DFT results

pristine monoclinic ZrO2(-111), intact adsorbed SiCl4, 0.75 nm⁻² coverage
functional: r2SCAN on r2SCAN+rVV10 geometries
remark: at best metastable, as a reacted form is lower
ΔVL on adsorption with respect to the adsorbate-free substrate: 0.91 eV

bare (111)-oriented palladium surface, ordered monolayer of the phosphonic acid C8H19O3P (R-PO(OH)2 → RPO3H* + ½ H2, R = octyl), 3.81 molecules/nm², 1 per cell
functional: rev-vdW-DF2
remark: this kind of calculation missed its lab check; r2SCAN+rVV10's magnetism here may be an artefact; such tilts were far too large; without spin, though the layer may be magnetic
chain tilt angle from the surface normal: 51 °

the reactant complex of the gas-phase ligand exchange Cu(P(CH3)3)(acac) + AlCl3 → Cu(P(CH3)3)Cl + Al(acac)Cl2, singlet; acac: acetylacetonate
functional: ωB97X-D3(BJ)
entropy change from the isolated reactants at 298 K and 1 bar: -188.1 J/(mol K)
Σq_Hirshfeld (atoms of reactant 1): 0.31 e

otherwise adsorbate-free InAs(110) surface, reaction AsH3(g) + Cl* → AsH2* + HCl(g) (exchange with a surface group; the molecule's H atom bonds to the surface group's Cl atom, and the rest of the molecule stays on the surface) at a surface In atom, As-H at a neighbouring site, 1.57 nm² periodic surface cell
functional: rev-vdW-DF2//r2SCAN+rVV10
remark: not checked against measurements; no saddle was found
ΔE‡ (from the adsorbed state): 1.19 eV